Calculated properties

At the PBEsol level, an isolated Mo atom on Rh(111) precovered with 1/4 monolayer of Cl (remark: it has partly or wholly broken a bond of the surface; the added element's arrangement is assumed) shows a nearest-neighbour distance to Rh at the saddle point for the most facile hop of 2.25 Å, an adatom z coordinate at the saddle point of the easiest hop, with the clean surface's topmost atom at z = 0 of -0.12 Å, a q_Bader(TS), lowest-barrier hop of 1.08 e and an absolute Hirshfeld spin moment of the adatom at the saddle point of the easiest hop of 0.00 μB.